Task: estimate the ωB97M-V//PBE0-D3(BJ) result for the gas-phase reaction Ir(hfac)(CO)2 + H2 → IrH(CO)2 + Hhfac (hfac: hexafluoroacetylacetonato) (remark: not checked against measurements).
Answer: ΔH_rxn at 298 K 186.7 kJ/mol, ΔG_r at 298 K and 1 bar 159 kJ/mol, ΔG_r at 500 K and 1 bar 139 kJ/mol and ΔG_r at 700 K and 1 bar 120 kJ/mol

Task: estimate the r2SCAN+rVV10//PBE0-D3(BJ) result for the gas-phase reaction CH3CHNCH3 → CH3CHNCH2 + H (remark: not checked against measurements).
Answer: Δ_rH(298 K) 342.0 kJ/mol